Q: What does HSE06 give for S on O's site in InGaZnO4 (P2/m) (Ga and Zn ordered in rows, charge +1, spin 1/2, on the O site with 2 Ga and 2 Zn at a mean 2.03 Å, about Cs symmetry, nucleus: Ga with 3 O at 1.82 to 1.89 Å and 1 S at 2.25 Å, 2.25 Å from the atom with the most spin, mean of 2 alike) (remark: this charge is never the stable one; the isotropic part lacks core polarization)?
A: The ⁶⁹Ga isotropic hyperfine coupling is -36.2 MHz and the dipolar hyperfine coupling T(⁶⁹Ga) (A∥ = A_iso + 2T) is -1.14 MHz.

Task: estimate the CCSD(T)//PBE0-D3(BJ) result for the gas-phase reaction ZrCl3(OiPr) → ZrCl3(OH) + propene (remark: not checked against measurements).
Answer: reaction enthalpy ΔHr at T = 298 K 81.0 kJ mol⁻¹

Q: What does transition-state theory on r2SCAN+rVV10 with RPBE's prefactor give for a lone Ru adatom on the Pb-alloyed Co(0001) surface, with Pb in 25% of top-layer sites (remark: not checked against measurements; the adatom is metastable, as it's lower once it enters or rearranges the surface; the added element's arrangement is assumed)?
A: The site-to-site jump frequency per path along the easiest direction at 25 °C is 0.00031 s⁻¹, the site-to-site jump frequency per path along the easiest direction at 100 °C is 0.48 s⁻¹, the site-to-site jump frequency per path along the easiest direction at 250 °C is 2100 s⁻¹ and the site-to-site jump frequency per path along the easiest direction at 400 °C is 220000 s⁻¹.

Task: estimate the harmonic transition-state theory on r2SCAN+rVV10//rev-vdW-DF2 result for the elementary step AlH₃F* + TaF₄* → TaHF₄* + AlH₂F* on Al-terminated Al₃Ta(110) (remark: the same calculation in rev-vdW-DF2 missed its lab check on barriers; the saddle is mainly another motion than the bond's breaking).
Answer: log10 k_fwd (s⁻¹ per site, unit coverages) at 200 °C 9.7, log10 k_fwd (s⁻¹ per site, unit coverages) at 300 °C 10.4, log10 k_fwd (s⁻¹ per site, unit coverages) at 400 °C 10.8 and log10 of the reverse rate coefficient in s⁻¹ per surface site at 300 °C, for unit coverages of the reacting species 8.5

Q: What does rev-vdW-DF2 give for *MoO₃ → *MoO₂ + *O over Mo(321)?
A: The breaking Mo-O bond distance at the TS is 2.34 angstrom, the imaginary frequency of the transition state (magnitude, rigid slab) is 53 cm⁻¹, the net Bader charge of the adsorbate at the transition state is -2.31 e and the change in forward activation energy on including zero-point energy is -0.03 eV.

Task: estimate the ωB97M-V/SMD//B3LYP-D4 result for the intermediate in the aqueous cleavage of the Si-C bond of Si(OSiH3)2(OH)-CH3 (a cluster model of a low-k organosilicate) by water (3 further explicit waters, in pure water, associative path; at this point: adduct).
Answer: Wiberg bond order between the central Si and the leaving C 0.77, charge of the central Si in Knizia's intrinsic atomic orbital scheme 1.76 e and leaving C atom charge (IAO) -0.92 e

Q: What does harmonic transition-state theory on RPBE//rev-vdW-DF2 give for the reaction Cu(dmap)2* → Cu(CH3N(CH3)CH2CH(CH2)O)(dmap)* + H* on Al-terminated θ-CuAl2(001) precovered with 1.1 dmap per nm² (1.83 nm² cell, dmap: 1-dimethylamino-2-propoxide) (remark: the surface itself rearranges; may be too fast, as any rise to the separated fragments isn't counted)?
A: The log10 of the forward rate coefficient in s⁻¹ at 200 °C is -5.4, the log10 of the forward rate coefficient in s⁻¹ at 300 °C is -2.2, the log10 of the forward rate coefficient in s⁻¹ at 400 °C is 0.0 and the log10(reaction probability per collision from the gas) at 300 °C, site blocking by the layer ignored is -7.3.

Task: estimate the HSE06 ΔSCF on r2SCAN+rVV10 geometries result for a Cl atom (bonded to Hf; Cl-Hf 2.36 Å) of intact adsorbed HfCl4 on bare a-Al₂O₃ (surface concentration Γ = 0.90 nm⁻²) (remark: not checked against measurements; one small patch, and a learned potential made the glass; at best metastable, as a reacted form is lower).
Answer: Cl 2p3/2 binding energy minus that of Cl bonded to Hf in gaseous HfCl₄ -1.44 eV

Task: estimate the r²SCAN result for Ni_Hf in monoclinic hafnium(IV) oxide.
Answer: Bader charge of the Ni atom in charge state +2 1.58 e, Bader charge of the Ni atom in charge state 0 1.55 e, Bader charge of the Ni atom in charge state -1 1.47 e, Bader charge of the Ni atom in charge state -2 1.33 e, Bader charge of the Ni atom in charge state -3 0.79 e and Bader charge of the Ni atom in charge state -4 0.27 e

Task: estimate the PBEsol result for the Si-terminated fluorite NiSi2(111) / 4 atomic planes of bcc Ta(110) / Si-terminated fluorite NiSi2(111) junction (stacking sequence from the bottom, 5:8:5 surface-cell match, coherency strain at most 1.2%, relative azimuthal rotation of close-packed rows between neighbours 25° then 25°, untwinned leads of identical orientation) (remark: the same calculation in r2SCAN missed its lab check; an idealized interface).
Answer: adhesion work at the Ta/top NiSi₂ interface 3.43 J/m2

Q: What does r2SCAN with half a core hole give for an O atom (neighbours Ga at 1.93 Å (which has 4 O), Ga at 2.02 Å (4 O), Zn at 2.07 Å (5 O), In at 2.30 Å (5 O); 2.9 Å from the defect) at an O vacancy (charge +2; the missing O was bonded to 2 Ga and 1 Zn; nearest metals Zn at 2.2 Å, Ga at 2.3 Å, Ga at 2.6 Å, Zn at 3.3 Å and Zn at 3.5 Å) in a-In–Ga–Zn–O with cation ratio In:Ga:Zn = 1:2:1 (1 eV broadening, energies calibrated against the measured ZnO peak) (remark: such values missed their lab check; a learned potential made the glass)?
A: The O K-edge XANES onset energy at σ = 0.25 Mb is 531.73 eV, the O K-edge absorption centroid position in the 528–548 eV window is 538.82 eV, the position of the 1st of 3 absorption peaks at the O K edge is 534.5 eV, the energy of the 2nd of 3 maxima in the oxygen K-edge X-ray absorption spectrum is 536.3 eV and the O K-edge XAS peak energy E_peak (3rd of 3) is 540.9 eV.

Q: What does r2SCAN on HSE06 geometries give for F_O-Hᵢ in monoclinic zirconium(IV) oxide (P2₁/c) (charge +1, spin 1/2, on the O site with 3 Zr at a mean 2.09 Å, about C1 symmetry, nucleus: Zr with 7 O at 2.08 to 2.25 Å, 3.25 Å from the atom with the most spin) (remark: not checked against measurements; this charge is never the stable one)?
A: The CQ(⁹¹Zr) is -14.9 MHz.

Task: estimate the rev-vdW-DF2//r2SCAN+rVV10 result for HfCl4 adsorbed on a full inhibitor layer of C6H6 (bound by C6H6 → C6H5* + ½ H2; 2.7 per nm²) on bare W(110) (1.48 nm² cell) (remark: not checked against measurements).
Answer: molecular adsorption energy (negative if bound) -0.52 eV

Q: What does rev-vdW-DF2//r2SCAN+rVV10 give for initially bare wurtzite ZnO(10-10), after adsorbing 8.9 H per nm² (1.34 nm² cell)?
A: The vacuum level shift relative to the unmodified surface, referenced to the electrostatic potential deep in the slab is 0.42 eV.

Q: What does r2SCAN (VASP) give for Hf on Si's site at the single Shockley stacking fault (3,1) on (0001) in SiC (P63mc) (4H polytype, Zhdanov numbers counted towards the Si face, charge 0, relative to its cubic site in the bulk) (remark: not checked against measurements)?
A: The E_site (cubic stacking, 0.9 Å from the fault midplane toward the anion face) is 0.212 eV, the site energy at 1.6 Å from the fault center toward the cation face (hexagonal stacking) is 0.202 eV, the E_site (cubic stacking, 3.5 Å from the fault midplane toward the anion face) is 0.009 eV, the site energy at 4.1 Å from the fault center toward the cation face (hexagonal stacking) is -0.006 eV and the site energy at 14.2 Å from the fault center toward the cation face (hexagonal stacking) is 0.231 eV.

Task: estimate the vdW-DF2 result for the SiH₃(NiPr₂) adsorption complex on clean Cu(111) (coverage 1.14 per nm², reacted: split into SiC6H16N (on Cu) and H (on Cu), 1 Si-H bond opened) (remark: the same calculation in r2SCAN+rVV10 missed its lab check; other products may be lower).
Answer: reactive adsorption energy from the gas (negative if exothermic) -0.18 eV

Task: estimate the rev-vdW-DF2//r2SCAN+rVV10 result for the reaction H(g) + Cl* → HCl(g) (abstraction by a radical) at a surface Si atom on Cl-covered Si(001)-2×1 (2.36 nm² cell) (remark: r2SCAN+rVV10 missed its lab check on barriers).
Answer: activation energy from the adsorbed state 0.14 eV, ΔE‡ measured from the infinitely separated reactants 0.07 eV, reverse activation energy from the adsorbed products 0.76 eV and energetic span δE, max(Ej − Ei) with state j after state i, desorption included 0.19 eV

Task: estimate the r2SCAN-D4//ωB97X-D3(BJ) result for the gas-phase dissociative ionization e⁻ + SnCl2(NCMe) → SnCl2 + MeCN⁺ + 2 e⁻ (NCMe: acetonitrile) (remark: not checked against measurements).
Answer: thermochemical reaction threshold ΔE(0 K) 12.31 eV

Task: estimate the r2SCAN+rVV10 result for butyltrihydroxysilane adsorbed on amorphous Si3N4 with 4.3 NH2 and 4.3 NH per nm² (1.16 nm² cell) (remark: not checked against measurements; one patch of a glass that a learned potential made; the slab has a lower form).
Answer: molecular adsorption energy (negative if bound) -1.44 eV

Q: What does harmonic transition-state theory on optB88-vdW//rev-vdW-DF2 give for the reaction cyclo[C(C(CH)(CH3))CHCHC(CH3)CHCH]* → cyclo[C(C(C)(CH3))CHCHC(CH3)CHCH]* + H* on Ru(0001) (remark: the same calculation in rev-vdW-DF2 missed its lab check on barriers)?
A: The log10 of the forward rate coefficient in s⁻¹ at 200 °C is 9.9, the log10 of the forward rate coefficient in s⁻¹ at 300 °C is 10.5, the log10 of the forward rate coefficient in s⁻¹ at 400 °C is 10.9 and the log10 of the reverse rate coefficient in s⁻¹ per surface site at 300 °C, for unit coverages of the reacting species is 8.0.

Task: estimate the scalar-relativistic r2SCAN result for a homonuclear pair of neutral antimony atoms in isolation (lowest-energy spin-unrestricted solution found).
Answer: number of excess majority-spin electrons at a distance of 1.4 Å 0.00, number of excess majority-spin electrons at a distance of 1.5 Å 0.00, number of excess majority-spin electrons at a distance of 1.6 Å 0.00, number of excess majority-spin electrons at a distance of 1.8 Å 0.00, number of excess majority-spin electrons at a distance of 2 Å 0.00 and number of excess majority-spin electrons at a distance of 2.2 Å 0.00

Q: What does r2SCAN + harmonic transition-state theory give for Al₂SiO₅/GaN(0001) interface with a nearby oxygen vacancy (0.8 Å into the amorphous Al2SiO5 from interface 1, the Ga face, (0001), of GaN against Al2SiO5, total charge +1, reaction: H in the O vacancy → the vacancy + H on a nearby anion) (remark: one path at one site in one model; the products have a lower arrangement; only H's modes are counted; no tunnelling; not checked against measurements)?
A: The deuterium kinetic isotope effect (kH/kD) for the backward reaction at 125 °C is 3.2 and the deuterium kinetic isotope effect (kH/kD) for the backward reaction at 400 °C is 2.0.

Task: estimate the PBEsol + Boltzmann transport with a constant relaxation time result for 1T-Nb₂CS₂ (structure optimized with r2SCAN) (remark: the same calculation in r2SCAN missed its lab check on Hall coefficients for a constant mean free path; without dispersion, so weakly bound layers or chains may lie too far apart; so anisotropic that a polycrystal's value can lie far from the mean; numerically unsure, as it hardly conducts in one direction).
Answer: weak-field ordinary Hall coefficient at 295 K with the magnetic field along the a axis -1.36 ×10⁻¹⁰ m³/C, normal Hall coefficient at 295 K in a weak magnetic field parallel to c (negative for n-type conduction) -3.23 ×10⁻¹⁰ m³/C and ordinary ⟨RH⟩ (295 K, B → 0, orientation average) -1.98 ×10⁻¹⁰ m³/C

Q: What does HSE06//r2SCAN+rVV10 give for AlN(10-10), with one OH on each top Al and one H on each top N, after adsorbing 8.6 HCl per nm² (0.93 nm² surface cell) (remark: a rebuilt layer, which a real surface needn't reach; the starting surface has a lower form)?
A: The Ev of the slab's upper half relative to E_vac is -7.85 eV and the conduction band minimum of the slab's upper half relative to vacuum is -2.64 eV.

Q: What does r2SCAN+rVV10 give for the etch step (*O)3SiF + CF2(g) → (*O)2SiF-CF2-*O (CF2 inserting into the Si-O back bond) on (101) face of low cristobalite (SiO₂) bearing 4.9 F atoms per nm² (1.63 nm² surface cell)?
A: The HOMO level of the slab before the etch step (E_vac = 0) is -9.39 eV, the lowest unoccupied level of the slab relative to the vacuum level before reaction is -2.32 eV and the transition-state shift in the cell's outward dipole moment, referenced to the surface before the step is 0.14 e Å.

Task: estimate the r2SCAN+rVV10 result for zb-AlN:Mg,Si with Mg on 4.17% and Si on 4.17% of cation sites (fully relaxed, single Al₄₄Mg₂Si₂N₄₈ SQS) (remark: not checked against measurements).
Answer: lattice parameter a 4.369 angstrom

Task: estimate the r2SCAN+rVV10 result for zinc blende GaN with Gd on 25% of the cation sites (stress-free, one quasi-random Ga36Gd12N48 cell) (remark: not checked against measurements).
Answer: relative energy with respect to the wurtzite phase 74.5 meV per formula unit

Q: What does r²SCAN give for an extra Mg atom in silicon-rich hydrogenated amorphous silicon nitride (SiN:H) with 13% H (charge +1, mean over cells' lowest sites) (remark: this method missed its lab check; the glass is a bond-switching model; charge or spin leaves the guest in some cells; the guest binds to a flaw of the glass in some cells)?
A: The nearest-neighbor distance of Mg is 2.03 angstrom.

Q: What does rev-vdW-DF2 give for the reaction H2* + Cl* → HCl* + H* on Ir(111) precovered with 5.8 I per nm² (surface cell area 1.03 nm²) (remark: not checked against measurements; an adsorbed state may be short-lived; only a state on top of the layer, and a chemisorbed one may have been missed)?
A: The surface reaction energy ΔE, each adsorbate in its own cell is -0.03 eV.

Task: estimate the r2SCAN-D4//ωB97X-D3(BJ) result for the gas-phase dissociation WCl5(PMe3) → WCl5 + PMe3 (remark: not checked against measurements).
Answer: BDE(0 K) 1.52 eV

Task: estimate the PBE0-D3(BJ) result for the gas-phase reaction AlCl2(hfac) → AlCl2 + hfac (hfac: hexafluoroacetylacetonato) (remark: not checked against measurements).
Answer: DH_298 (bond dissociation enthalpy) 558.2 kJ mol⁻¹ and ΔS_rxn at 298 K and 1 bar 221 J/(mol K)

Q: What does HSE06 give for HfRhSn (P6̄2c) (structure optimized with r2SCAN)?
A: The product of bulk resistivity and electron mean free path for current along a, with constant mean free path is 85.6 ×10⁻¹⁶ Ω m², the c-axis ρ₀λ figure of merit in the constant-mean-free-path approximation is 17.9 ×10⁻¹⁶ Ω m² and the resistivity times electron mean free path (same λ for all states, from the directional mean of the conductivity) is 37.8 ×10⁻¹⁶ Ω m².